First-principles data

## Sc<sub>2</sub>CoAl<sub>8</sub> (space group P4/mmm), Nb-for-Sc substitution (NbSc), 1 out of 8
GGA-PBEsol results
DOS near E<sub>F</sub> (about ±0.4 eV): 0.343 states/eV per atom

## Pd5ZnP (space group P4/mmm), neutral Pd interstitial, 28-atom cell
r²SCAN results
DOS near E<sub>F</sub> (about ±0.4 eV): 0.374 states/eV per atom

## Mn<sub>2</sub>Co<sub>21</sub>B<sub>6</sub> (space group Fm-3m), C-for-B substitution (CB), 1 out of 6
HSE results
DOS near E<sub>F</sub> (about ±0.4 eV): 0.248 states/eV per atom
spin polarization P close to the Fermi level: -22.81 %
total magnetization of the cell: 42.72 Bohr magnetons
highest spin moment of any atom: 3.950 Bohr magnetons

## Zr2Ti2NbN5 (space group R3m), neutral Nb-on-Zr antisite (site 2 of 2), 40-atom cell
GGA-PBEsol results
remark: doubtful: the cells may differ in a second way, such as a distortion that only some of them made, so their differences needn't come from the stated change
DOS near E<sub>F</sub> (about ±0.4 eV): 0.387 states/eV per atom

## Ni<sub>2</sub>Au<sub>2</sub>In (space group C2/c), Hg-for-Au substitution (HgAu) (next to 2 Au, 2 In and 6 Ni), 1 out of 12
r²SCAN results
DOS near E<sub>F</sub> (about ±0.4 eV): 0.601 states/eV per atom

## ordered Hf<sub>0.625</sub>Ti<sub>0.375</sub>C (space group Cm)
r2SCAN-L results
DOS near E<sub>F</sub> (about ±0.4 eV): 0.148 states/eV per atom

## La<sub>4</sub>Ni<sub>3</sub>O<sub>8</sub> (space group I4/mmm), Fe-for-Ni substitution (FeNi) (site 1 of 2), 1 out of 6
GGA-PBEsol results
DOS near E<sub>F</sub> (about ±0.4 eV): 0.318 states/eV per atom
spin polarization P close to the Fermi level: -48.24 %
total magnetization of the cell: 5.571 Bohr magnetons
highest spin moment of any atom: 2.682 Bohr magnetons

## Ta6CoC3S6 (space group C2/m), neutral S vacancy (site 2 of 2), 32-atom cell
r²SCAN results
DOS near E<sub>F</sub> (about ±0.4 eV): 0.277 states/eV per atom
spin polarization P close to the Fermi level: -10.76 %
total magnetization of the cell: 3.83 Bohr magnetons
highest spin moment of any atom: 1.820 Bohr magnetons

## W<sub>2</sub>MoVS<sub>8</sub> (space group Imm2), neutral S vacancy (Vac<sub>S</sub>) (site 2 of 4), 24-atom supercell
optB88-vdW results
DOS near E<sub>F</sub> (about ±0.4 eV): 0.237 states/eV per atom

## HfTaS2TeSe, 2D form
r2SCAN+rVV10 results
DOS near E<sub>F</sub> (about ±0.4 eV): 0.370 states/eV per atom

## OsTlOCl<sub>4</sub>, freestanding sheet
r²SCAN results
DOS near E<sub>F</sub> (about ±0.4 eV): 0.502 states/eV per atom

## Ag<sub>3</sub>PtAlGa (space group Pm)
MS-B86bl results
DOS near E<sub>F</sub> (about ±0.4 eV): 0.275 states/eV per atom